Formula, Space group, System, expt., Functional, Electron affinity [eV]
CaAl2Si2-type Cd2BaAs2(10-11), P-3m1, 10.6 Å film, -, GGA-PBE, 3.1
Sb2Se3, Pnma, "two-dimensional (2D) nanosheet, 1 layer", Sb2Se3 (Pnma): electron affinity 4.15 eV, HSE, 4.2